Calculated properties

We ran DFT (r2SCAN) on Re on Hf's site in monoclinic HfO2 (space group P21/c) (net spin 0 μB at charge +3 and 1 μB at charge +2) (remark: such values missed their lab check) and found that its Franck–Condon shift d_FC in charge state +3, from the geometry of charge state +2 is 0.75 eV, its S (q = +3, from the q = +2 geometry) is 16, its effective phonon energy ħΩ in charge state +3, along the +3/+2 configuration coordinate is 36 meV, its Franck–Condon shift d_FC in charge state +2, from the geometry of charge state +3 is 0.82 eV, its S (q = +2, from the q = +3 geometry) is 18 and its effective phonon energy ħΩ in charge state +2, along the +3/+2 configuration coordinate is 36 meV.
When the gas-phase reaction HfCl3(OiPr) → HfHCl3 + Me2CO is calculated with CCSD(T)//PBE0-D3(BJ) (remark: not checked against measurements), the reaction enthalpy change, ΔH_rxn (298 K) is 268.7 kJ/mol.
We ran DFT (r2SCAN) on a Ga atom (bonded to 4 O; 3.04 Å from the defect) at an O vacancy (charge +2; the missing O was bonded to 2 Ga and 2 Zn; nearest metals Ga at 2.2 Å, Ga at 2.4 Å, Zn at 2.5 Å, Zn at 2.7 Å and Ga at 3.0 Å) in amorphous gallium zinc oxide with an atomic Ga:Zn ratio of 5:1 (remark: such values missed their lab check; a learned potential made the glass; includes a lasting rearrangement of the glass; the sign means little, as η is near 1) and found that its ⁷¹Ga C_Q is 14.6 MHz and its EFG tensor asymmetry is 0.95.
When layer of N adatoms on the (211) surface of Ir (slab area 1.09 × 10⁻¹⁴ cm² per cell) is calculated with rev-vdW-DF2 (remark: the surface itself rearranges; at best metastable in rev-vdW-DF2), the work function of the adsorbate-covered surface at 19.2 per nm² is 6.11 eV and the mean Bader charge per adsorbate at 19.2 per nm² is -0.74 e.
We ran PBEsol ΔSCF on HSE06 geometries on an N atom (bonded to 3 Si at 1.69 to 1.78 Å; 0.6 Å into the Si from the interface) in a stack of Si4O5N2-covered Si(001) (remark: atoms' shifts narrowly missed their lab check; one small model of the interface; includes this model's interface dipole) and found that its core-level shift (CLS) of N 1s from its mean binding energy at interior sites of the amorphous Si4O5N2 is -0.87 eV, its initial-state N 1s core-level shift with respect to the average line position inside the a-Si4O5N2 is -0.01 eV and its final-state term of ΔE_B(N 1s) relative to the mean line inside the a-Si4O5N2 is -0.86 eV.
We ran LAK on r2SCAN geometries on an O atom (bonded to 1 Ga and 3 Zn; 3.85 Å from the defect) at interstitial H (charge -1; as a hydroxyl; nearest metals Zn at 2.6 Å, Zn at 2.6 Å, Zn at 2.6 Å, Zn at 2.7 Å and Zn at 2.7 Å) in amorphous Ga-Zn oxide (Ga:Zn = 2:1) (remark: such values missed their lab check; a learned potential made the glass; metals trap two of the electrons, and in HSE06 such forms are almost never as stable as charge +1; includes a lasting rearrangement of the glass) and found that its ¹⁷O C_Q is 3.71 MHz.
When an O atom (bonded to 3 In and 1 Ga; to 2 In and 1 Ga without the defect; 2.68 Å from the defect) at an O vacancy holding two H (charge 0; as two H on metals; the missing O was bonded to 1 In, 1 Ga and 2 Zn; nearest metals Ga at 1.9 Å, Zn at 2.1 Å, Zn at 2.1 Å, In at 2.4 Å and Zn at 3.3 Å) in amorphous multicomponent oxide with In, Ga and Zn cations in a mole ratio of 2:1:3 is calculated with DFT (r2SCAN) (remark: not checked against measurements; a learned potential made the glass; with the core hole its sign may differ), the initial-state O 1s core-level shift (CLS) from the mean O binding energy in the defect-free film is -0.30 eV and the O 1s BE shift (initial state only, same atom, defective minus pristine) is 0.16 eV.
When an H atom (neighbours In at 1.73 Å (which has 4 O), Zn at 2.00 Å (4 O); nearest O at 2.29 and 2.77 Å) at an O vacancy holding one H (charge -1; as H on metal; the missing O was bonded to 1 In and 2 Zn; nearest metals Zn at 1.8 Å, In at 2.1 Å, Zn at 2.8 Å, Zn at 2.8 Å and Zn at 3.0 Å) in amorphous multicomponent oxide with In, Ga and Zn cations in a mole ratio of 1:3:6 is calculated with HSE06 on r2SCAN geometries (remark: such values missed their lab check, which had only other elements; a learned potential made the glass; it may ionize in a larger cell; metals trap two of the electrons, and in HSE06 such forms are almost never as stable as charge +1), the nuclear quadrupole coupling constant C_Q of ²H is 0.058 MHz and the EFG tensor asymmetry is 0.20.
We ran scalar-relativistic r2SCAN on an isolated pair of neutral B atoms (lowest electronic state found, relative to the separate atoms) (remark: not checked against measurements) and found that its two-body interaction energy at 0.25 Å separation is 443.7 eV, its two-body interaction energy at 0.3 Å separation is 296.9 eV, its two-body interaction energy at 0.35 Å separation is 205.9 eV, its two-body interaction energy at 0.4 Å separation is 147.7 eV, its two-body interaction energy at 0.45 Å separation is 109.4 eV and its two-body interaction energy at 0.5 Å separation is 83.42 eV.
We ran HSE06 on r2SCAN geometries on an In atom (with a share of the trapped electrons; neighbours O at 2.16, 2.17 and 2.20 Å; nearest metal In at 3.33 Å; 1.71 Å from the defect) at an O vacancy (charge 0; the missing O was bonded to 3 In; nearest metals In at 1.7 Å, In at 1.8 Å, In at 2.8 Å, In at 3.3 Å and In at 3.7 Å) in amorphous indium zinc oxide with an atomic In:Zn ratio of 2:1 (remark: such values missed their lab check, which had only other elements; a learned potential made the glass) and found that its ¹¹⁵In C_Q is -162 MHz and its EFG tensor asymmetry is 0.61.
We ran binary-encounter-Bethe (BEB) theory on Hartree-Fock orbitals with an ωB97M-V threshold on gaseous CuHF (name: fluorohydridocopper) (remark: not checked against measurements; Hartree-Fock's electronic state may differ from DFT's) and found that its electron collisional ionisation rate coefficient in a Maxwellian plasma with kT_e = 2 eV is 3.3e-17 m³/s, its electron collisional ionisation rate coefficient in a Maxwellian plasma with kT_e = 3 eV is 3.9e-16 m³/s, its electron collisional ionisation rate coefficient in a Maxwellian plasma with kT_e = 5 eV is 3.4e-15 m³/s and its electron collisional ionisation rate coefficient in a Maxwellian plasma with kT_e = 10 eV is 2.2e-14 m³/s.
When CH3CCH(a) → CH3CC(a) + H(a) on the Si-terminated (10-12) face of TaSi2 is calculated with optB88-vdW//rev-vdW-DF2 (remark: the same calculation in rev-vdW-DF2 missed its lab check; the surface itself rearranges), the activation energy (E_a) relative to the adsorbed reactant state is 1.01 eV and the transition-state energy relative to the gas-phase reactant is -1.45 eV.
When thermal ALD of IrSi on Si-terminated IrSi(011) (axes b < a < c) from Ir(EtCp)(cod), then SiH3N(CH3)2 (doses: 10 Pa for 2 s then 100 Pa for 10 s, with 5 s purges, cod: 1,5-cyclooctadiene) is calculated with a mean-field microkinetic model on rev-vdW-DF2 (worse than guessing on published processes) (remark: this model missed its lab check; growth from the precursor alone may be false; the model has no sink for the precursor's carbon, so any that stays limits growth; no growth of IrSi, with solid Si3N4 favoured; that may be false, as this functional puts deposition too far uphill), the net Ir deposition per ALD cycle at 100 °C is 0.00 atoms/nm² and the net Si deposition per ALD cycle at 100 °C is 0.00 atoms/nm².
We ran hybrid DFT (HSE06) on a silicon vacancy complexed with substitutional fluorine on the oxygen site (VSi–FO) in α-quartz SiO2 (charge 0, spin 1/2, about C1 symmetry, nucleus: Si with 4 O at 1.61 to 1.62 Å, 3.29 Å from the atom with the most spin) (remark: the isotropic part lacks core polarization) and found that its isotropic part of the ²⁹Si hyperfine tensor is 0.97 MHz and its ²⁹Si anisotropic hyperfine parameter b (with A∥ = a + 2b) is -0.59 MHz.
We ran ωB97M-V//r2SCAN+rVV10 on the reaction Mg(py)* + 2 F* → Mg vacancy + MgF2(py)(g) (py = pyridine) at a top Mg atom (originally bonded to 5 F) on MgF2(110) (1.58 nm² cell) (remark: not checked against measurements) and found that its energy to desorb the etch product is 6.01 eV.
We ran DFT (r2SCAN) on chlorine interstitial in a-Ga2O3 (at a site hosting a chloride anion at q = -1, Cl coordinated to two Ga (2.35 Å, 2.55 Å), E_F = E_C, ½Cl2 reference) (remark: a learned potential made the glass; not checked against measurements; one site in one model) and found that its defect formation energy E^f[X^q] for q = -1 is -0.64 eV.
When an O atom (of a hydroxyl; neighbours Ga at 1.87 Å (which has 4 O), In at 2.27 Å (5 O); H at 0.993 Å; 0.99 Å from the defect) at an O vacancy holding two H (charge +2; as one H on metal and a hydroxyl; the missing O was bonded to 3 In and 1 Ga; nearest metals In at 2.1 Å, In at 2.2 Å, Ga at 2.3 Å, In at 2.4 Å and Ga at 3.4 Å) in InGaZnO4 with an amorphous structure is calculated with HSE06 on r2SCAN geometries (remark: such values missed their lab check; a learned potential made the glass), the ¹⁷O C_Q is 5.75 MHz and the EFG tensor asymmetry is 0.76.
When a Si_3≡Si• defect near the interface of the HfO2/SiO2/Si(001) stack (0.6 Å into the Si from interface 4, the lower (001) face of Si against SiO2, total charge 0, reaction: Si• + H2O → Si-OH + H) is calculated with RPBE + transition-state theory with a kT/h prefactor (remark: one path at one site in one model; the released atom ends up bonded, not free; not checked against measurements), the log10 of the forward rate constant (s⁻¹) from the ZPE-corrected barrier at 125 °C is 2.1, the log10 of the forward rate constant (s⁻¹) from the ZPE-corrected barrier at 400 °C is 6.7, the log10 of the backward rate constant in s⁻¹, including ZPE correction, at 125 °C is 4.8 and the log10 of the backward rate constant in s⁻¹, including ZPE correction, at 400 °C is 8.4.
We ran r2SCAN+rVV10 on the short-circuited Ru(0001)/Pca2_1-Hf0.5Zr0.5O2(111)/Ru(0001) heterostructure (6 cation planes thick, ordered alloy, hcp Ru strained to fit the film, abrupt single-domain model, polarization counted from cubic fluorite, with 1/2 O removed and 1/2 F added for each outermost cation at its top interface, at the top electrode) (remark: this method missed its lab check; includes any change in the interface's bonding) and found that its change in electron Schottky barrier height on polarization reversal (P away from minus toward the electrode) is -0.29 eV, its n-type SBH difference between polarization states (away from minus toward the electrode, scaled to large film thickness) is -0.26 eV and its eff. screening length is -0.036 angstrom.
We ran ωB97M-V/SMD//B3LYP-D4 on the aqueous cleavage of the Ga-N bond of [Ga(OH)3-NH2]⁻ (a cluster model of GaN in an alkali) by H2O2 (keeping its O-O bond) (extra explicit waters: 3, etchant: 1 M, path: new group binds to the metal first) (remark: this method missed its lab check; the change with temperature is unreliable; the metal has fewer neighbors than in many solids, so may react far more easily than its film; the metal may hold too few waters; ωB97M-V's barriers on metals are below measured ones) and found that its Gibbs free energy of activation ΔG‡ at 80 °C for the greatest climb from the reactants or any previously reached minimum is 31.6 kJ/mol and its per-bond log10 TST rate (rate in s⁻¹) for 1 M etchant at T = 80 °C is 8.2.
When N in place of one Co atom 4.0 Å below the ferromagnetic Co(0001) surface (N relaxes off the site) is calculated with rev-vdW-DF2 (remark: this method missed its lab check on pure metals), the E_sub (N from NH3(g) − 3/2 H2(g), Co to FM bulk Co) is 2.69 eV.
When a surface Mo atom (bonded to 10 Mo, and to 2 Cl of the adsorbate; 0.1 Å above the adsorbate-free surface's top heavy atom) beside reacted SiCl2 (split into Si (on Mo) and 2 × Cl (on Mo)) on bare Mo(110) (coverage 0.89 per nm²) is calculated with PBEsol ΔSCF on r2SCAN+rVV10 geometries (remark: its lab check passed, but had no case like this; other products may be lower), the Mo 3d5/2 core-level binding energy relative to E_F (calibrated against one experimental peak) is 227.82 eV and the Mo 3d5/2 chemical shift referenced to the substrate's own Mo 3d5/2 line is -0.08 eV.
When an O atom (neighbours Ga at 1.86 Å (which has 4 O), In at 2.15 Å (6 O), In at 2.20 Å (6 O), In at 2.32 Å (7 O)) in amorphous In-Ga-Zn oxide (In:Ga:Zn = 10:1:1) (defect-free, quenched sample 1, 1 eV broadening, energy scale calibrated to ZnO's measured peak) is calculated with r2SCAN with a full core hole (remark: not checked against measurements; a learned potential made the glass), the O K-edge XAS peak cross-section (1st of 2 peaks) is 1.01 Mb and the absolute height of the 2nd of 2 peaks in the oxygen K-edge absorption spectrum is 1.12 Mb.
We ran optB88-vdW//rev-vdW-DF2 on the (111) surface of orthorhombic TiSi2 (space group Fddd) (outer planes as cut: Si/Si/Si/Si at depths of 0.0/0.9/1.2/2.2 Å, axes: 4.8 × 8.3 × 8.5 Å) (remark: not checked against measurements; in this method the crystal is unstable against its neighbouring phases) and found that its surface energy σ (at mid-range chemical potentials) is 1.86 J/m2.